Simulation summary

According to mBEEF, the (101) facet of iridium silicide (Ir$_3$Si) in I4/mcm, #140 (4.4 Å slab) has a calculated E$_g$ of 0.00 eV.

According to BLYP, the (100) facet of Ta-Ir compound TaIr in Pmma, #51 (20.6 Å slab) has a calculated E$_g$ of 0.00 eV.

According to HSE06 hybrid DFT, the (010) facet of Cd$_2$ZnS$_2$Te in Cm, #8 (6.2 Å slab) has a calculated E$_g$ of 2.66 eV.

At the HSE06 hybrid DFT level, zirconium nickel silicide (ZrNiSi) in P4/nmm, #129 shows a calculated E$_g$ of 0.00 eV.

According to HSE12s+SOC, a 2D slab of HfSeH$_2$ in R$\bar{3}$m, #166 (2 ML) has a calculated E$_g$ of 1.44 eV.

At the HSE06 hybrid DFT level, a thin (10$\bar{1}$0)-oriented layer of Sr-La-Cu compound SrLa$_2$Cu$_6$ (~13 Å slab cut parallel to {11-20} of the hexagonal parent structure, with Ag occupying the outermost Cu sites) shows a calculated E$_g$ of 0.00 eV.

According to HISS+SOC, Cd$_4$HgS$_4$Se in R3m, #160 has a calculated E$_g$ of 1.63 eV.

At the DFT (PBEsol) level, the Ba-Sr-Zn compound Ba$_4$SrZn$_5$ in P4/mmm, #123 shows a calculated E$_g$ of 0.00 eV.

At the TPSS level, Fr4K2I3Cl3 in P-3m1 shows a calculated E$_g$ of 3.99 eV.

According to DFT-LDA, CeCuOTe in P4/nmm, #129 has a calculated E$_g$ of 0.00 eV.

At the r²SCAN+SOC level, the (100) facet of Mg-Hf-Zn compound MgHfZn in P4/nmm, #129 (4.8 Å slab) shows a calculated E$_g$ of 0.00 eV.

At the HSE06 hybrid DFT level, the (010) facet of magnesium tantalum oxide (Mg$_2$Ta$_2$O$_7$) in P$\bar{1}$, #2 (15.4 Å slab) shows a calculated E$_g$ of 5.55 eV.

According to HSE06 hybrid DFT, a (100) film of Sr2In2O5 (about 14 Å thick (on the ordered crystal's own axes), with Pb for the outermost Sr) has a calculated E$_g$ of 2.99 eV.

At the r2SCAN meta-GGA level, the (010) facet of hafnium selenide (Hf$_2$Se$_3$) in P2$_1$/m, #11 (3.7 Å slab) shows a calculated E$_g$ of 0.00 eV.

In the lab, bulk AuAl (phase not stated) shows a band gap of 0 eV (metallic, no gap). At the PBEsol+D3(BJ) level, the (100) facet of Au-Al compound AuAl in I4/mcm, #140 (13.1 Å slab) shows a calculated E$_g$ of 0.00 eV.

According to r²SCAN+SOC, Sc$_2$Ti$_2$Ge$_2$N in I4/mmm, #139 has a calculated E$_g$ of 0.00 eV.

Experiment gives bulk Ga0.5In0.5Sb (alloy, F-43m) a band gap of 0.34 eV. At the GW (G0W0@PBEsol) level, the (110) facet of indium gallium antimonide (InGaSb$_2$) in Pmc2$_1$, #26 (7.7 Å slab) shows a calculated E$_g$ of 1.28 eV.

According to HSE06 hybrid DFT, a (010) film of LiFePb2O6 (about 8 Å thick (on the ordered crystal's own axes), with Zr for the outermost Pb) (remark: doubtful: the run may have ended in a false, metastable or unconverged electronic or spin state) has a calculated E$_g$ of 0.00 eV.

At the HSE06 hybrid DFT level, CuSiAsS in R3m, #160 shows a calculated E$_g$ of 1.03 eV.

According to DFT (PBEsol), the Er-Ni-Al compound ErNiAl in P$\bar{6}$2m, #189 has a calculated E$_g$ of 0.00 eV.

According to optB88-vdW, the Ti-Mn-Co-Sn compound TiMnCoSn in F$\bar{4}$3m, #216 has a calculated E$_g$ of 0.00 eV.

At the PBEsol+DMFT level, the (100) surface of ScNi2P2 in I4/mmm (5.6 Å film) shows a calculated E$_g$ of 0.00 eV.

At the HSE06 hybrid DFT level, Pb$_6$SeS$_3$Te$_2$ in C2, #5 shows a calculated E$_g$ of 0.74 eV.

At the HSE06 hybrid DFT level, the (10$\bar{1}$1) facet of Pt-Cu compound Pt$_2$Cu in R$\bar{3}$m, #166 (11.6 Å slab) shows a calculated E$_g$ of 0.00 eV.